Computed values

We ran r²SCAN+rVV10 on monolayer MoS2 with 8.6 H per nm² adsorbed (cell area 1.40 nm²) (remark: a rebuilt layer, which a real surface needn't reach) and found that its ΔV_vac relative to the unmodified surface, referenced to the bulk-like potential in the slab interior is -0.39 eV.
When GaN(0001) with 1.0 × 10¹⁴ HF/cm² adsorbed on an initial termination of 75% Ga–OH and 25% Ga–H2O (cell area 1.05 nm²) is calculated with HSE06//r²SCAN+rVV10 (remark: the polar slab has an unscreened field; the starting surface has a lower form), the ΔV_vac relative to the unmodified surface, referenced to the bulk-like potential in the slab interior is 0.10 eV.